Simulation summary

an isolated system of one neutral zinc atom and one neutral gallium atom (collision: head-on, energy: CM frame, electronic state: lowest found) was studied in scalar-relativistic MP2 (remark: not checked against measurements), where its distance of closest approach (at 1 eV) equals 1.982 Å, its distance of closest approach (at 3 eV) equals 1.782 Å, its distance of closest approach (at 10 eV) equals 1.516 Å, its distance of closest approach (at 30 eV) equals 1.256 Å, its distance of closest approach (at 100 eV) equals 1.002 Å and its distance of closest approach (at 300 eV) equals 0.788 Å. Within scalar-relativistic ωB97M-V, an isolated system of one neutral boron atom and one neutral technetium atom (collision: head-on, energy: CM frame, electronic state: lowest found) (remark: not checked against measurements) is found to have a distance of closest approach (at 1000 eV) of 0.3798 Å and a distance of closest approach (at 3000 eV) of 0.2383 Å. Within scalar-relativistic MP2, an isolated system of one neutral magnesium atom and one neutral vanadium atom (collision: head-on, energy: CM frame, electronic state: lowest found) (remark: not checked against measurements) is found to have a distance of closest approach (at 1 eV) of 2.092 Å, a distance of closest approach (at 3 eV) of 1.840 Å, a distance of closest approach (at 30 eV) of 1.181 Å, a distance of closest approach (at 300 eV) of 0.629 Å, a distance of closest approach (at 1000 eV) of 0.4205 Å and a distance of closest approach (at 3000 eV) of 0.2681 Å. Within scalar-relativistic PBE0, an isolated system of one neutral strontium atom and one neutral rhenium atom (collision: head-on, energy: CM frame, electronic state: lowest found) (remark: not checked against measurements; lacks spin-orbit coupling, which matters here) is found to have a distance of closest approach (at 1 eV) of 2.127 Å, a distance of closest approach (at 3 eV) of 1.928 Å, a distance of closest approach (at 10 eV) of 1.683 Å, a distance of closest approach (at 30 eV) of 1.447 Å and a distance of closest approach (at 100 eV) of 1.180 Å. Within scalar-relativistic CCSD(T), an isolated system of one neutral niobium atom and one neutral iridium atom (collision: head-on, energy: CM frame, electronic state: lowest found) (remark: not checked against measurements) is found to have a distance of closest approach (at 300 eV) of 0.948 Å, a distance of closest approach (at 1000 eV) of 0.719 Å and a distance of closest approach (at 3000 eV) of 0.527 Å. an isolated system of one neutral argon atom and one neutral cobalt atom (collision: head-on, energy: CM frame, electronic state: lowest found) was studied in scalar-relativistic PBE0 (remark: not checked against measurements), where its distance of closest approach (at 1 eV) equals 2.070 Å, its distance of closest approach (at 3 eV) equals 1.746 Å, its distance of closest approach (at 10 eV) equals 1.442 Å, its distance of closest approach (at 30 eV) equals 1.186 Å, its distance of closest approach (at 100 eV) equals 0.901 Å and its distance of closest approach (at 300 eV) equals 0.692 Å. an isolated system of one neutral chlorine atom and one neutral tin atom (collision: head-on, energy: CM frame, electronic state: lowest found) was studied in scalar-relativistic LDA (remark: not checked against measurements), where its distance of closest approach (at 1 eV) equals 1.754 Å, its distance of closest approach (at 3 eV) equals 1.694 Å, its distance of closest approach (at 10 eV) equals 1.557 Å, its distance of closest approach (at 30 eV) equals 1.354 Å, its distance of closest approach (at 100 eV) equals 1.069 Å and its distance of closest approach (at 300 eV) equals 0.816 Å. an isolated system of one neutral silver atom and one neutral iodine atom (collision: head-on, energy: CM frame, electronic state: lowest found) was studied in scalar-relativistic MP2 (remark: not checked against measurements; less sure, as one determinant describes the pair poorly), where its distance of closest approach (at 300 eV) equals 0.987 Å.